r²SCAN run on antiperovskite tetramanganese nitride, at 12 GPa finished: net magnetization = 2.50 Bohr magnetons per atom; vs measured: Mn4N (ε, Pm-3m) at ambient pressure: saturation moment per atom 0.228 μB (77 K, magnetic measurement)
HSE run on cubic Mn2FeIn (F-43m, no. 216) (remark: not the ground state; doubtful) finished: E_f = 0.14 eV/atom
GGA-PBEsol run on orthorhombic ordered Sn2.5Ge0.5C2 (Imm2, no. 44) finished: E_f = 0.77 eV/atom
rVV10 run on monoclinic AsNO (Cc, no. 9) finished: cell volume per atom = 15.3 Å³/atom
r²SCAN run on tetragonal LaNi2P2 (I4/mmm, no. 139), at 7.5 GPa finished: ρ × λ parallel to the c axis = 12.32 10⁻¹⁶ Ω m²
HISS run on Au2AgZn (P4/mmm), at 12 GPa finished: minimum optical phonon frequency ω_min at the Γ point (imaginary modes negative) = 82.85 cm-1
Tersoff (force field) run on wurtzite carborundum, +1.5% biaxial strain in the (11-20) plane finished: energy difference ΔE with respect to the unstrained lattice = 7.899 meV per atom, average in-plane normal stress (+ tensile, − compressive) = 8.144 GPa
r²SCAN+rVV10 run on MgTa2Se6 (Imm2) (remark: doubtful: it includes the strain energy of another functional's geometry) finished: E_f = -0.74 eV/atom
GGA-PBEsol run on rhombohedral Zr2CrN (R-3m, no. 166) finished: cell volume per atom = 15.0 Å³/atom
GGA-PBEsol run on rhombohedral BeCd3TeSe3 (R3m, no. 160) (remark: doubtful) finished: total (electronic + ionic) dielectric constant = 11.1
r²SCAN run on rhombohedral Pb4CdS5 (R-3m, no. 166) finished: cell volume per atom = 25.3 Å³/atom
LMBJ run on monoclinic LaHS2 (P21/m, no. 11), -2% uniaxial strain along [100] finished: calculated E_gap = 3.10 eV
r²SCAN run on orthorhombic MoCo2 (Immm, no. 71), +2% biaxial strain in the (001) plane finished: maximum first-shell Co–neighbour separation r_max = 2.648 Å, out-of-plane strain ε⊥ for the (001) orientation = -1.233 %
vdW-DF2 run on monoclinic ordered Sn2Te2Se0.5S0.5 (P2/m, no. 10) finished: cell volume per atom = 34.2 Å³/atom
GGA-PBEsol run on ThCr2Si2-type BaRu2As2 (I4/mmm) finished: ρ × λ parallel to the c axis = 31.09 10⁻¹⁶ Ω m²
rSCAN run on LiZrRuBi (F-43m) finished: calculated E_gap = 0.85 eV
HSE run on cubic HfRu3N4 (Pm-3m, no. 221) (remark: doubtful: it includes the strain energy of another functional's geometry) finished: E_f = 0.02 eV/atom
DFT-LDA run on triclinic Mg5ZnS2Se2Te2 (P1, no. 1) finished: effective mass of electrons = 0.18 m_e
SG4 run on trigonal In6P3AsSb2 (P3m1, no. 156), -1% uniaxial strain along [1-100] finished: energy difference ΔE with respect to the unstrained lattice = 0.446 meV per atom, stress along the uniaxial loading direction (positive for tension) = -0.576 GPa
HSE06+D3(BJ) run on rhombohedral SnZnSe2 (R3m, no. 160), at 4 GPa finished: cell volume per atom = 23.6 Å³/atom
HSE12s run on orthorhombic MnCd3O4 (Pmmm, no. 47) finished: net magnetization = 0.00 Bohr magnetons per atom
HSE run on orthorhombic VMoIrCu (Pmmm, no. 47) (remark: without LO-TO splitting) finished: ω_max(Γ) = 275 cm-1
TASK run on monoclinic ordered LiAlSe0.5Te1.5 (C2, no. 5) (remark: doubtful) finished: reciprocal of the direction-averaged inverse hole effective mass = 0.613 m_e
rSCAN run on tetragonal HfPt5Al (P4/mmm, no. 123) (remark: doubtful: it includes the strain energy of another functional's geometry) finished: E_f = -1.02 eV/atom
r²SCAN+D4 run on tetragonal CaCdSi2N4 (I-4, no. 82), on the lattice of CaZnSi2N4 (remark: without LO-TO splitting) finished: ω_max(Γ) = 1001 cm-1
HSE run on monoclinic La2PdZn2 (C2/m, no. 12) finished: average DOS within approximately ±0.4 eV of the Fermi level = 0.543 states/eV per atom, frequency of the highest optical mode at Γ in the computed cell = 243.1 cm-1
HSE run on trigonal VTaP2 (P-3m1, no. 164) finished: minimum optical phonon frequency ω_min at the Γ point (imaginary modes negative) = 205.9 cm-1
GGA-PBEsol run on Ba4ZnBi5 (C2/m) finished: cell volume per atom = 36.2 Å³/atom
vdW-DF2 run on tetragonal Nb3Cu2 (I4/mmm, no. 139), on the lattice of V3Cu2 finished: average DOS within approximately ±0.2 eV of the Fermi level = 0.609 states/eV per atom
SevenNet-l3i5 (machine-learned potential) run on tetragonal ordered ZnSn0.5Ge0.5Bi2 (I-4, no. 82) finished: cell volume per atom = 34.6 Å³/atom
r²SCAN run on triclinic ordered In0.5Ga0.25Al0.25Sb0.75As0.25 (P1, no. 1), -2% biaxial strain in the (001) plane finished: minimum optical phonon frequency ω_min at the Γ point (imaginary modes negative) = 50.17 cm-1
PET-OMAD-S (machine-learned potential) run on cubic YCu2Pb (Fm-3m, no. 225) (remark: without LO-TO splitting) finished: ω_max(Γ) = 167 cm-1